Relaxed structures from a DFT study of a regular Si-O bond near the interface of SiO2 on Si(001)

They can include metastable forms and reference structures, such as a clean host or a free molecule. Learned potentials proposed many of the starting structures, and made any amorphous part.

A reaction's end (H8O87Si166), relaxed in r2SCAN:
261
Lattice="12.1738 0 0 0 12.1738 0 -0.3008 0.1299 29.8115" pbc="T T T"
O 5.99 6.077 0.102
Si 9.38 11.268 0.093
O 3.825 1.408 0.21
Si 2.477 8.955 0.376
Si 2.276 0.937 0.533
O 10.44 10.106 0.456
Si 4.504 5.554 0.642
Si 11.738 7.689 0.623
Si 7.135 10.585 0.622
Si 5.301 1.934 0.706
Si 11.926 3.928 0.72
Si 7.475 6.625 0.677
Si 9.578 3.296 0.882
O 9.901 0.318 1.001
Si 2.348 10.994 1.661
Si 3.537 7.356 1.808
Si 6.136 0.096 1.924
Si 1.137 2.457 1.939
Si 7.224 8.608 1.924
Si 10.926 9.455 1.907
Si 8.435 4.976 2.034
Si 12.122 5.886 1.976
Si 4.846 3.75 2.08
Si 9.686 1.41 2.208
Si 0.538 10.443 3.146
Si 4.192 11.583 3.138
Si 1.785 6.667 3.249
Si 5.342 8.035 3.229
Si 2.937 3.166 3.314
Si 9.06 9.124 3.319
Si 7.828 0.717 3.428
Si 11.604 1.811 3.441
Si 6.667 4.307 3.416
Si 10.268 5.579 3.38
Si 1.149 8.582 4.529
Si 3.57 1.247 4.558
Si 6.013 6.211 4.635
Si 4.775 9.832 4.621
Si 10.901 3.708 4.69
Si 2.388 4.95 4.717
Si 9.675 7.376 4.747
Si 8.467 10.993 4.662
Si -0.018 12.14 4.711
Si 7.233 2.508 4.791
Si 1.805 0.646 6.014
Si 5.355 1.869 6.02
Si 0.545 4.345 6.042
Si 4.224 5.567 6.036
Si 7.821 6.778 6.048
Si 11.545 8.012 6.004
Si 2.952 9.194 5.963
Si 6.617 10.407 6.003
Si 10.289 11.596 6.035
Si 9.091 3.109 6.079
Si 6.014 0.059 7.379
Si 9.702 1.267 7.396
Si 1.174 2.498 7.366
Si 4.801 3.716 7.381
Si 8.45 4.949 7.402
Si -0.047 6.183 7.378
Si 3.592 7.398 7.372
Si 7.23 8.604 7.401
Si 10.906 9.798 7.405
Si 2.386 11.005 7.376
Si 7.854 0.683 8.734
Si 11.528 1.903 8.741
Si 2.983 3.129 8.746
Si 10.291 5.583 8.728
Si 1.776 6.778 8.74
Si 0.557 10.435 8.746
Si 4.198 11.619 8.748
Si 6.624 4.322 8.755
Si 5.413 7.992 8.762
Si 9.068 9.202 8.759
Si -0.038 0.092 10.11
Si 3.589 1.293 10.097
Si 7.263 2.51 10.11
Si 10.921 3.758 10.077
Si 2.397 4.962 10.113
Si 6.009 6.149 10.126
Si 9.664 7.37 10.118
Si 1.155 8.6 10.092
Si 4.818 9.819 10.121
Si 8.47 11.048 10.107
Si 5.42 1.905 11.447
Si 9.099 3.175 11.445
Si 11.503 7.987 11.448
Si 2.981 9.19 11.447
Si 1.776 0.689 11.487
Si 0.576 4.343 11.453
Si 4.192 5.572 11.526
Si 7.841 6.755 11.487
Si 6.641 10.461 11.471
Si 10.302 11.681 11.46
Si 6.038 0.123 12.844
Si 9.729 1.377 12.8
Si 1.171 2.53 12.846
Si 4.816 3.704 12.836
Si -0.016 6.169 12.803
Si 7.217 8.611 12.793
Si 10.892 9.826 12.78
Si 2.397 11.002 12.799
Si 8.473 4.947 12.884
Si 3.576 7.429 12.886
Si 7.883 0.878 14.143
Si 9.029 9.273 14.104
Si 0.573 10.343 14.125
Si 11.523 1.957 14.23
Si 3.014 3.051 14.215
Si 6.596 4.354 14.23
Si 10.368 5.584 14.178
Si 1.755 6.756 14.246
Si 5.418 8.094 14.219
Si 4.211 11.602 14.179
Si 9.748 7.481 15.432
Si 8.461 11.184 15.387
Si -0.014 12.194 15.426
Si 2.447 4.891 15.535
Si 5.971 6.241 15.509
Si 3.547 1.186 15.585
Si 10.903 3.783 15.642
Si 1.156 8.577 15.633
Si 7.159 2.562 15.696
Si 4.942 9.907 15.681
Si 7.941 6.744 16.659
Si 6.559 11.398 16.738
Si 10.371 11.473 16.7
Si 1.847 0.082 16.844
Si 5.461 1.343 16.908
Si 8.859 3.703 16.892
Si 0.664 4.343 16.925
Si 4.253 5.459 16.924
Si 11.304 8.485 16.912
Si 3.007 9.348 16.897
O 8.324 5.233 17.189
O 10.784 9.989 17.265
O 2.419 10.807 17.375
H 4.788 4.199 17.526
O 0.433 5.78 17.659
O 7.853 7.917 17.816
H 10.101 0.165 17.886
O 1.025 3.312 18.141
O 1.338 0.733 18.245
O 3.349 8.369 18.195
O 7.237 11.588 18.286
O 9.159 3.186 18.417
O 11.358 7.846 18.419
H 8.167 11.363 18.409
Si 4.151 7.017 18.673
Si 11.732 6.353 18.892
O 5.745 7.178 18.988
Si 1.581 2.101 19.052
O 10.403 5.469 19.071
Si 6.906 8.3 19.082
O 5.96 9.606 19.087
H 6.365 10.492 19.127
Si 4.621 1.456 19.198
O 3.184 2.261 19.291
Si 9.616 4.175 19.628
O 4.382 12.105 19.762
O 5.646 2.21 20.211
O 0.449 6.348 20.222
O 3.614 6.546 20.158
O 7.941 8.437 20.341
O 0.724 1.985 20.421
O 8.347 4.712 20.45
H 2.203 10.996 20.448
O 10.633 3.331 20.519
O 7.955 1.252 21.018
O 5.921 5.481 21.004
O 8.752 10.944 21.012
Si 3.499 11.417 20.972
O 10.566 0.762 21.089
Si 11.466 2.124 21.158
H 2.383 7.975 21.165
Si 6.582 1.942 21.51
Si 4.587 6.263 21.453
Si 8.162 9.515 21.547
Si 9.097 0.254 21.581
Si 7.254 4.841 21.62
Si 0.556 6.882 21.739
O 4.232 10.147 21.655
O 1.769 7.937 21.904
O 3.296 0.367 22.129
O 11.342 7.616 22.111
O 4.998 7.685 22.102
O 6.923 3.365 22.203
O 6.735 9.729 22.256
O 3.808 5.279 22.466
Si 5.224 9.23 22.526
O 5.817 1.009 22.601
O 9.219 9.006 22.635
O 11.714 2.562 22.696
O 0.735 5.587 22.697
O 7.746 5.811 22.827
O 9.011 0.312 23.201
Si 4.29 1.11 23.161
O 3.878 2.668 23.152
O 9.939 4.539 23.166
Si 10.427 8.188 23.297
Si 3.776 4.185 23.655
Si 10.915 3.423 23.811
Si 8.957 5.611 23.883
O 4.988 9.389 24.131
Si 0.988 5.194 24.239
O 9.77 6.976 24.157
O 11.328 9.099 24.291
O 2.357 4.366 24.401
O 11.249 0.19 24.481
Si 9.768 0.824 24.531
O 4.191 0.409 24.625
O 9.944 2.426 24.629
O 4.976 4.452 24.719
O -0.194 4.2 24.75
O 1.645 11.982 24.942
O 1.031 6.557 25.094
O 4.842 7.012 25.075
O 8.418 5.054 25.29
Si 5.44 8.479 25.397
O 7.065 8.485 25.572
Si 0.185 12.148 25.62
Si 3.048 12.243 25.72
O 8.969 0.379 25.839
Si 4.942 5.605 25.857
Si 11.18 9.364 25.891
O 9.579 9.426 26.11
O -0.255 10.746 26.347
Si 1.082 7.328 26.513
O 2.246 8.456 26.465
O 0.297 1.319 26.562
Si 8.058 9.241 26.615
O 2.897 1.358 26.702
O 6.287 5.721 26.735
O 11.851 8.124 26.708
O 3.275 10.958 26.668
Si 7.753 5.042 26.753
O 3.665 5.315 26.784
O 4.801 8.94 26.818
O 7.42 10.712 26.853
O 7.449 3.522 27.183
Si 3.304 9.435 27.202
Si 8.243 12.067 27.176
Si 1.56 1.917 27.439
O 1.776 3.537 27.599
O 1.368 6.19 27.651
O 7.252 1.013 27.77
Si 2.482 5.001 27.829
O 8.73 5.837 27.779
O 8.154 8.427 28.004
O 9.327 11.738 28.334
Si 7.284 2.497 28.409
Si 8.742 7.13 28.792
O 3.014 9.359 28.798
O 1.282 1.21 28.874
H -0.146 4.298 29.123
O 5.896 2.619 29.248
H 6.034 10.501 29.198
O 8.566 2.787 29.346
O 3.177 5.125 29.29
O 10.271 7.422 29.317
O 0.674 8.469 29.802

A reaction's end (H8O87Si166), relaxed in HSE06:
261
Lattice="12.1738 0 0 0 12.1738 0 -0.3008 0.1299 29.8115" pbc="T T T"
O 0.974 8.332 0.035
O 5.988 6.085 0.13
Si 9.374 11.26 0.144
O 3.829 1.381 0.249
Si 2.468 8.955 0.425
O 10.439 10.114 0.52
Si 2.278 0.926 0.573
Si 5.308 1.922 0.717
Si 4.498 5.564 0.651
Si 7.474 6.628 0.696
Si 11.733 7.686 0.657
Si 7.133 10.571 0.661
Si 11.918 3.912 0.769
Si 9.572 3.298 0.929
O 9.875 0.33 1.027
Si 2.336 10.983 1.706
Si 3.529 7.345 1.84
Si 6.126 0.082 1.948
Si 1.128 2.437 1.977
Si 12.111 5.876 2.006
Si 7.215 8.595 1.959
Si 10.921 9.437 1.952
Si 4.832 3.743 2.078
Si 8.425 4.979 2.061
Si 9.668 1.405 2.243
Si 0.531 10.417 3.187
Si 4.186 11.562 3.164
Si 2.934 3.146 3.329
Si 1.777 6.644 3.275
Si 5.334 8.013 3.257
Si 6.651 4.289 3.423
Si 10.26 5.561 3.407
Si 9.051 9.095 3.353
Si 7.814 0.691 3.455
Si 11.593 1.782 3.466
Si 3.556 1.223 4.572
Si 1.138 8.55 4.558
Si 4.762 9.806 4.644
Si 10.886 3.68 4.703
Si 2.375 4.92 4.734
Si 6 6.182 4.652
Si 8.451 10.963 4.685
Si -0.04 12.109 4.739
Si 7.211 2.486 4.8
Si 9.662 7.346 4.778
Si 1.79 0.61 6.025
Si 5.339 1.836 6.028
Si 4.211 5.531 6.047
Si 11.534 7.973 6.03
Si 2.94 9.157 5.983
Si 6.604 10.369 6.021
Si 9.073 3.074 6.084
Si 0.53 4.306 6.052
Si 7.808 6.736 6.066
Si 10.269 11.556 6.058
Si 9.675 1.23 7.401
Si 1.15 2.454 7.37
Si 4.783 3.677 7.385
Si 8.435 4.903 7.415
Si -0.066 6.135 7.393
Si 3.576 7.354 7.384
Si 7.213 8.559 7.413
Si 10.886 9.755 7.425
Si 2.365 10.966 7.385
Si 5.992 12.196 7.382
Si 7.828 0.637 8.733
Si 11.5 1.857 8.741
Si 2.963 3.076 8.738
Si 10.276 5.521 8.745
Si 1.759 6.725 8.745
Si 4.179 11.572 8.748
Si 6.607 4.27 8.757
Si 5.398 7.936 8.767
Si 9.049 9.142 8.773
Si 0.537 10.394 8.758
Si -0.071 0.053 10.111
Si 3.567 1.244 10.089
Si 7.236 2.456 10.109
Si 10.899 3.692 10.099
Si 2.375 4.897 10.103
Si 5.994 6.09 10.128
Si 9.641 7.3 10.13
Si 1.127 8.545 10.087
Si 4.794 9.763 10.109
Si 8.44 10.996 10.096
Si 5.397 1.841 11.441
Si 11.481 7.92 11.448
Si 2.957 9.131 11.426
Si 10.264 11.625 11.447
Si 1.749 0.659 11.473
Si 9.065 3.099 11.456
Si 0.569 4.274 11.459
Si 4.173 5.489 11.506
Si 7.821 6.674 11.503
Si 6.615 10.395 11.455
Si 2.346 10.955 12.744
Si 9.682 1.295 12.81
Si 4.803 3.634 12.836
Si -0.034 6.095 12.798
Si 3.535 7.338 12.834
Si 7.195 8.548 12.776
Si 10.836 9.762 12.751
Si 6.003 12.22 12.822
Si 1.186 2.485 12.876
Si 8.444 4.855 12.909
Si 5.375 7.972 14.14
Si 8.994 9.208 14.106
Si 0.517 10.306 14.055
Si 4.141 11.555 14.115
Si 7.837 0.745 14.153
Si 11.499 1.895 14.194
Si 10.356 5.498 14.173
Si 1.742 6.686 14.229
Si 3.046 3.006 14.27
Si 6.573 4.215 14.265
Si 9.719 7.399 15.404
Si 8.385 11.073 15.439
Si -0.075 12.134 15.37
Si 5.974 6.16 15.467
Si 1.063 8.533 15.534
Si 4.779 9.776 15.516
Si 3.592 1.105 15.609
Si 10.925 3.699 15.629
Si 2.502 4.885 15.585
Si 7.131 2.382 15.733
Si 7.941 6.597 16.622
Si 6.43 10.933 16.74
Si 10.33 11.419 16.686
Si 1.784 0.093 16.773
Si 2.843 9.348 16.79
Si 8.87 3.559 16.855
Si 0.689 4.303 16.92
Si 11.262 8.435 16.852
Si 5.526 1.03 16.989
Si 4.306 5.565 16.995
O 8.295 5.072 17.1
O 10.763 9.933 17.215
O 2.337 10.815 17.289
O 0.398 5.747 17.609
H 4.797 4.341 17.694
H 10.206 0.131 17.864
O 7.845 7.626 17.886
O 3.087 8.417 18.131
O 6.854 10.146 18.138
O 1.268 0.748 18.173
O 1.065 3.325 18.172
O 9.164 3.107 18.419
O 11.336 7.816 18.363
O 7.783 0.602 18.473
Si 4.147 7.291 18.634
H 8.278 1.378 18.762
Si 11.693 6.325 18.828
Si 7.021 8.673 18.785
Si 1.588 2.065 19.03
O 10.351 5.449 18.972
O 5.543 8.052 18.958
H 7.934 12.087 19.126
Si 4.617 1.325 19.206
O 3.194 2.153 19.253
Si 9.639 4.147 19.587
O 4.344 12.011 19.835
O 3.71 6.717 20.115
O 5.629 2.115 20.206
O 0.371 6.315 20.178
O 7.836 8.85 20.169
O 0.76 1.951 20.422
O 10.727 3.373 20.453
O 8.388 4.636 20.453
H 2.139 11.012 20.609
O 6.068 5.751 20.796
H 2.396 7.936 21.041
O 8.629 11.198 21.098
Si 3.469 11.394 21.076
O 10.57 0.859 21.172
O 8.017 1.532 21.185
Si 11.523 2.185 21.167
Si 4.687 6.359 21.379
Si 6.528 2.051 21.543
Si 7.25 4.941 21.533
Si 8.106 9.712 21.508
Si 0.523 6.957 21.646
Si 9.096 0.447 21.708
O 1.701 8.054 21.694
O 4.211 10.107 21.711
O 6.677 3.549 22.125
O 11.32 7.676 22.055
O 3.349 0.352 22.231
O 5.018 7.694 22.211
O 3.994 5.228 22.295
O 6.721 9.775 22.316
O 9.229 9.1 22.469
O 0.782 5.707 22.637
Si 5.226 9.245 22.604
O 5.852 1.097 22.669
O 11.766 2.679 22.686
O 7.761 5.841 22.775
Si 4.325 1.145 23.235
O 3.879 2.689 23.188
O 9.972 4.61 23.199
Si 10.384 8.272 23.208
O 9.036 0.457 23.318
Si 3.868 4.242 23.571
Si 10.994 3.529 23.825
Si 8.948 5.675 23.86
O 9.699 7.082 24.072
Si 1.073 5.322 24.167
O 11.272 9.168 24.228
O 4.997 9.421 24.204
O 2.453 4.524 24.277
O 11.322 0.273 24.486
Si 9.861 0.938 24.615
O 4.243 0.467 24.709
O 10.077 2.533 24.701
O -0.091 4.327 24.711
O 5.037 4.533 24.657
O 1.137 6.672 25.031
O 1.705 12.005 24.993
O 4.807 7.061 25.163
O 8.409 5.134 25.276
Si 5.437 8.513 25.474
O 7.06 8.51 25.637
Si 0.231 12.168 25.635
Si 3.091 0.113 25.79
Si 11.18 9.383 25.839
O 9.101 0.475 25.937
Si 4.946 5.615 25.858
O 9.592 9.422 26.114
O -0.248 10.757 26.304
Si 1.127 7.38 26.479
O 2.265 8.527 26.512
O 0.326 1.317 26.605
O 11.875 8.142 26.63
Si 8.079 9.278 26.642
Si 7.762 5.082 26.749
O 6.284 5.725 26.74
O 2.917 1.4 26.763
O 3.684 5.226 26.766
O 7.479 10.773 26.824
O 3.309 11.012 26.751
O 4.815 8.99 26.893
O 7.485 3.563 27.204
Si 8.301 12.11 27.21
Si 3.32 9.486 27.272
Si 1.568 1.933 27.49
O 1.757 3.553 27.642
O 1.4 6.209 27.583
O 7.296 1.052 27.778
Si 2.49 5.009 27.819
O 8.726 5.899 27.766
O 8.175 8.49 28.046
Si 7.302 2.53 28.425
O 9.332 11.728 28.39
Si 8.742 7.166 28.807
O 1.287 1.221 28.917
O 3.012 9.387 28.858
H -0.162 4.274 29.169
H 6.051 10.486 29.227
O 5.907 2.606 29.259
O 3.177 5.181 29.276
O 10.268 7.432 29.347
O 8.566 2.825 29.377

A reaction's end (H8O87Si166), relaxed in HSE06:
261
Lattice="12.1738 0 0 0 12.1738 0 -0.3008 0.1299 29.8115" pbc="T T T"
O 0.976 8.356 0.031
O 5.998 6.103 0.131
Si 9.377 11.292 0.129
O 3.83 1.405 0.251
Si 2.471 8.982 0.411
O 10.441 10.144 0.507
Si 2.279 0.951 0.566
Si 4.509 5.58 0.647
Si 5.309 1.942 0.723
Si 7.481 6.649 0.699
Si 11.734 7.711 0.654
Si 7.137 10.598 0.656
Si 11.919 3.939 0.767
Si 9.573 3.322 0.925
O 9.874 0.356 1.022
Si 2.339 11.008 1.702
Si 3.532 7.368 1.827
Si 10.922 9.469 1.942
Si 6.13 0.105 1.953
Si 1.129 2.462 1.973
Si 12.111 5.904 2.006
Si 7.22 8.621 1.955
Si 4.836 3.765 2.084
Si 8.428 5.001 2.067
Si 9.67 1.43 2.241
Si 0.532 10.445 3.184
Si 4.187 11.588 3.167
Si 2.933 3.171 3.332
Si 1.78 6.672 3.271
Si 5.334 8.039 3.251
Si 9.055 9.125 3.349
Si 6.652 4.315 3.43
Si 10.262 5.588 3.411
Si 7.817 0.72 3.46
Si 11.594 1.809 3.466
Si 3.557 1.25 4.579
Si 1.139 8.577 4.557
Si 4.763 9.832 4.644
Si 10.887 3.707 4.708
Si 2.373 4.947 4.736
Si 5.997 6.212 4.654
Si 8.457 10.991 4.687
Si -0.036 12.138 4.74
Si 7.212 2.514 4.809
Si 9.663 7.376 4.777
Si 1.79 0.64 6.034
Si 5.338 1.867 6.039
Si 11.535 8.001 6.032
Si 2.94 9.186 5.986
Si 6.607 10.399 6.021
Si 9.074 3.106 6.093
Si 0.529 4.335 6.061
Si 4.206 5.562 6.052
Si 7.806 6.77 6.066
Si 10.274 11.586 6.063
Si 5.998 0.051 7.387
Si 9.677 1.26 7.408
Si 1.149 2.484 7.384
Si 4.779 3.712 7.396
Si 8.432 4.939 7.419
Si -0.069 6.166 7.402
Si 3.569 7.385 7.391
Si 7.213 8.591 7.417
Si 10.891 9.784 7.43
Si 2.365 10.993 7.394
Si 7.832 0.67 8.744
Si 4.185 11.6 8.749
Si 11.498 1.885 8.756
Si 2.958 3.117 8.755
Si 6.606 4.31 8.766
Si 10.269 5.557 8.754
Si 1.751 6.765 8.761
Si 5.395 7.966 8.769
Si 9.051 9.174 8.777
Si 0.538 10.418 8.773
Si -0.078 0.074 10.126
Si 3.574 1.273 10.085
Si 7.24 2.496 10.115
Si 10.893 3.727 10.105
Si 2.371 4.946 10.125
Si 5.997 6.133 10.142
Si 9.641 7.339 10.144
Si 1.116 8.577 10.121
Si 4.788 9.788 10.115
Si 8.441 11.023 10.105
Si 5.399 1.88 11.439
Si 2.957 9.163 11.45
Si 1.757 0.688 11.462
Si 9.066 3.136 11.473
Si 0.548 4.337 11.469
Si 4.178 5.543 11.525
Si 7.827 6.716 11.521
Si 11.462 7.96 11.492
Si 6.613 10.412 11.454
Si 10.259 11.637 11.473
Si 5.994 0.066 12.799
Si 9.674 1.316 12.815
Si 1.194 2.529 12.833
Si 4.82 3.681 12.835
Si 7.197 8.585 12.805
Si 10.796 9.784 12.825
Si 2.325 10.989 12.758
Si 8.468 4.905 12.924
Si -0.057 6.14 12.851
Si 3.552 7.389 12.88
Si 7.821 0.721 14.14
Si 11.532 1.918 14.147
Si 0.505 10.33 14.092
Si 4.134 11.604 14.102
Si 3.026 3.094 14.234
Si 5.399 8.03 14.198
Si 8.945 9.228 14.212
Si 6.6 4.267 14.254
Si 10.339 5.553 14.259
Si 1.741 6.743 14.257
Si -0.093 12.184 15.37
Si 3.528 1.188 15.538
Si 6.013 6.19 15.495
Si 4.795 9.871 15.547
Si 8.323 11.111 15.545
Si 10.993 3.677 15.605
Si 2.52 4.95 15.601
Si 9.663 7.44 15.559
Si 1.067 8.573 15.588
Si 7.146 2.392 15.654
Si 10.325 11.486 16.716
Si 1.77 0.158 16.756
Si 8.975 3.352 16.806
O 8.377 4.848 16.823
Si 7.963 6.399 16.76
Si 2.867 9.427 16.801
Si 6.3 11.203 16.812
Si 5.432 1.253 16.895
Si 0.708 4.356 16.923
Si 11.262 8.504 16.914
Si 4.333 5.635 17
O 10.864 10.039 17.266
O 2.347 10.896 17.29
O 0.394 5.817 17.575
H 4.794 4.422 17.74
O 8.15 9.155 17.817
H 10.115 0.199 17.893
O 1.277 0.836 18.148
O 1.06 3.416 18.212
O 3.199 8.537 18.151
H 8.288 10.041 18.159
O 7.768 6.771 18.342
O 9.216 3.032 18.397
O 11.309 7.848 18.414
O 6.476 10.912 18.443
Si 4.293 7.416 18.596
Si 11.668 6.333 18.811
O 5.712 8.203 18.81
O 10.359 5.401 18.883
Si 7.34 8.226 18.885
Si 1.579 2.135 19.037
H 5.729 11.208 18.987
Si 4.607 1.446 19.171
O 3.182 2.24 19.276
Si 9.666 4.101 19.538
O 4.372 12.092 19.782
O 3.864 6.841 20.08
O 5.654 2.181 20.162
O 0.316 6.285 20.18
O 0.773 1.957 20.426
O 10.759 3.383 20.449
O 8.43 4.606 20.418
O 7.894 8.617 20.352
H 2.186 11.033 20.534
O 6.138 5.768 20.818
H 2.417 7.847 20.95
Si 3.493 11.444 21.034
O 10.579 0.844 21.109
O 7.983 1.4 21.078
O 8.751 11.077 21.082
Si 11.522 2.169 21.152
Si 4.768 6.417 21.374
Si 6.564 2.035 21.494
Si 7.321 4.926 21.52
Si 9.112 0.381 21.628
Si 0.517 6.961 21.628
O 1.741 8.008 21.616
Si 8.159 9.647 21.574
O 4.262 10.179 21.681
O 6.769 3.518 22.101
O 11.352 7.745 22.055
O 3.336 0.414 22.167
O 5.093 7.751 22.211
O 4.018 5.295 22.258
O 6.751 9.855 22.316
O 5.838 1.11 22.615
O 0.748 5.727 22.644
O 9.215 9.075 22.63
Si 5.263 9.309 22.596
O 11.771 2.622 22.682
O 7.834 5.826 22.764
O 3.895 2.744 23.136
O 9.049 0.465 23.246
Si 4.316 1.193 23.186
O 10.004 4.564 23.195
Si 10.434 8.257 23.265
Si 3.885 4.297 23.529
Si 11.02 3.483 23.824
Si 9.004 5.641 23.865
O 9.804 7.019 24.102
O 2.475 4.579 24.241
Si 1.065 5.328 24.164
O 5.008 9.468 24.194
O 11.328 9.148 24.281
O 11.298 0.226 24.491
Si 9.843 0.91 24.575
O 5.054 4.576 24.617
O 4.214 0.505 24.654
O 10.093 2.499 24.703
O -0.055 4.282 24.701
O 1.686 12.016 24.971
O 1.099 6.666 25.051
O 4.808 7.095 25.146
O 8.44 5.115 25.275
Si 5.444 8.545 25.46
O 7.067 8.533 25.623
Si 0.221 12.17 25.638
Si 3.081 0.129 25.75
Si 4.959 5.645 25.831
O 9.049 0.456 25.883
Si 11.197 9.389 25.884
O 9.603 9.434 26.127
O -0.234 10.767 26.343
Si 1.131 7.385 26.493
O 2.274 8.531 26.494
O 0.324 1.329 26.592
Si 8.083 9.289 26.643
O 2.915 1.408 26.736
Si 7.772 5.093 26.74
O 3.706 5.237 26.746
O 6.304 5.756 26.703
O 11.886 8.153 26.688
O 3.312 11.024 26.702
O 7.473 10.776 26.843
O 4.819 9.013 26.881
O 7.47 3.583 27.206
Si 3.319 9.505 27.248
Si 8.291 12.124 27.195
Si 1.572 1.945 27.473
O 1.775 3.565 27.625
O 1.429 6.22 27.594
O 7.296 1.072 27.769
Si 2.517 5.016 27.807
O 8.732 5.908 27.764
O 8.17 8.491 28.041
Si 7.301 2.547 28.425
O 9.337 11.765 28.374
Si 8.746 7.175 28.806
O 3.002 9.422 28.835
O 1.296 1.239 28.904
H -0.156 4.301 29.168
H 6.043 10.514 29.229
O 5.909 2.62 29.264
O 3.209 5.178 29.263
O 10.27 7.45 29.345
O 8.567 2.846 29.374
